A pair made of the H interstitial and C substituting for O (H_i–C_O) in m-HfO2 (on the O site with 4 Hf neighbours at a mean 2.20 Å, net spin 1 μB at charge -2 and 0 μB at charge -3) was studied in DFT-HSE06 (remark: one charge is never the lowest (negative U); the pair isn't bound at some charges; such barriers missed their lab check, and real ones can be far lower), where its height of the crossing point above the initial-state minimum in the configuration coordinate diagram, electron capture at q = -2 equals 0.65 eV and its activation barrier for capture of an electron at charge -2, Marcus model equals 0.65 eV.